DFT results

N on O's site in amorphous In2O3, at an O site originally bonded to In at 2.12 Å, In at 2.13 Å, In at 2.26 Å, In at 2.36 Å, Fermi level at the conduction band minimum, against ½N2 and ½O2 by DD-PBE0 (remark: a learned potential made the glass; not checked against measurements, and a related check on crystals missed; one site in one model) -> charged-state formation energy (q = +1) 5.48 eV, charged-state formation energy (q = -1) 3.97 eV